First-principles data

We ran r²SCAN on CsPdCl3 (Ibam) and found that its volume is 31.8 Å³/atom.
When CuAu3In8 (P422, no. 89) is calculated with GGA-PBEsol, the volume is 21.0 Å³/atom.
We ran rVV10 on Mo2SeTe3 (Pm, no. 6) and found that its volume is 25.8 Å³/atom.
We ran GGA-PBEsol on CsGeSbBr6 (P312, no. 149) and found that its volume is 40.0 Å³/atom.